LDA predicts that SnSi3Ge4 (space group P-43m) (remark: doubtful: it includes the strain energy of another functional's geometry) has an excess enthalpy over a mechanical mixture of F-43m SiGe and F-43m SnGe of 32.63 meV per atom.

SCAN predicts that SnSiGe2 (space group P-4m2) has an excess enthalpy over a mechanical mixture of F-43m SiGe and F-43m SnGe of 49.19 meV per atom.

r²SCAN predicts that Sn3SiGe4 (space group P-43m) (remark: doubtful: it includes the strain energy of another functional's geometry) has an excess enthalpy over a mechanical mixture of F-43m SiGe and F-43m SnGe of 31.46 meV per atom.